Computed values

Calculations on the etch step (*Si)SiF3 + H2O(g) → *SiH + SiF3(OH)(g) (H2O breaking the last Si-Si back bond; once the site has reacted with 2 F2) on F-terminated Si(100)-(2×1) (one F per dimer atom) (1.18 nm² cell) with r²SCAN+rVV10 (remark: this method missed its lab check on barriers; a higher saddle may lie on the way; the saddle covers only a later part of the step) yield an energy barrier from the adsorbed reactants to the transition state of 0.74 eV, a transition-state energy relative to the separated reactants of 0.32 eV and an overall energy barrier (largest increase from any state to a subsequent one, including desorption) of 0.74 eV. Calculations on the etch step (*O)3Si(OH) + HCl(g) → (*O)3SiCl + H2O(g) (HCl replacing OH) on hydroxylated α-cristobalite SiO$_{2}$(101) with 4.9 single silanols per nm² (1.63 nm² cell) with r²SCAN+rVV10 (remark: this method missed its lab check on barriers) yield an intrinsic activation energy (relative to the adsorbed reactant) of 0.99 eV, a transition-state energy relative to the separated reactants of 0.55 eV, a reverse barrier from the adsorbed products of 0.64 eV and an overall barrier including desorption (largest rise from any state to a later one) of 0.99 eV.